A Ta atom (bonded to 4 N, and to O of the surface) of intact adsorbed Ta(NtBu)(NMe2)3 on hydroxylated α-Al2O3(0001) surface with 15.3 bridging OH groups per nm² (surface coverage 0.73 nm⁻²) was studied in r²SCAN+rVV10, where its smallest bonded Ta–N distance equals 1.80 Å, its maximum Ta–N bond length equals 2.04 Å, its bond length between adsorbate Ta and surface O equals 2.60 Å and its height above the topmost non-hydrogen atom of the adsorbate-free surface equals 2.8 Å. A Ta atom (in C8H24N4Ta; bonded to 4 N, and to W of the surface) of the adsorbed product of the step Ta(NMe2)5 → Ta(NMe2)4* + NMe2* on bare (110)-oriented tungsten surface (surface coverage 0.88 nm⁻²) was studied in r²SCAN+rVV10 (remark: the product may have lower forms), where its smallest bonded Ta–N distance equals 2.05 Å, its maximum Ta–N bond length equals 2.15 Å, its bond length between adsorbate Ta and surface W equals 2.82 Å and its height above the topmost non-hydrogen atom of the adsorbate-free surface equals 2.6 Å.